Simulation summary

rhombohedral PaCsF<sub>6</sub> (space group R-3), gap: G0W0 by the Bethe-Salpeter equation (on r2SCAN's bands) → BSE-calculated electron–hole binding energy of the lowest-lying spin-singlet exciton 3.704 eV, energy separation from S<sub>1</sub> to the first bright excitonic state 1394 meV, total oscillator strength density of the lowest-lying bright exciton 0.23 per nm³, oscillator strength of the first bright exciton along its strongest polarization direction 0.7 per nm³, exciton singlet–triplet splitting 324.8 meV
monoclinic LiOH·H<sub>2</sub>O (space group C2/m) by the Bethe-Salpeter equation (on r2SCAN's bands) → BSE-calculated electron–hole binding energy of the lowest-lying spin-singlet exciton 1.388 eV, energy separation from S<sub>1</sub> to the first bright excitonic state 0.000 meV, energy of the first non-dark singlet exciton relative to the lowest singlet 0.000 meV, total oscillator strength density of the lowest-lying bright exciton 2.15 per nm³, oscillator strength of the first bright exciton along its strongest polarization direction 6.4 per nm³, exciton singlet–triplet splitting 315.6 meV